Calculated properties

Q: What does r2SCAN with HSE06's shift give for amorphous (In2O3)0.37(SnO2)0.397(WO3)0.233 (remark: a learned potential made the glass)?
A: The theoretical Tauc-plot optical bandgap is 3.14 eV and the refractive index at 633 nm is 2.080.

Q: What does r2SCAN with HSE06's shift give for amorphous Al61Si26Ta13 oxide (remark: a learned potential made the glass)?
A: The theoretical Tauc-plot optical bandgap is 5.26 eV and the refractive index at 633 nm is 1.688.

Task: estimate the r2SCAN with HSE06's shift result for amorphous Ge49Te51 (remark: a learned potential made the glass; this method failed a lab check: Tauc gap, between like materials).
Answer: theoretical Tauc-plot optical bandgap 0.346 eV

Q: What does r2SCAN with HSE06's shift give for amorphous (B2O3)0.282(GeO2)0.308(CaO)0.269(SiO2)0.141 (remark: a learned potential made the glass)?
A: The theoretical Tauc-plot optical bandgap is 5.41 eV and the refractive index at 633 nm is 1.617.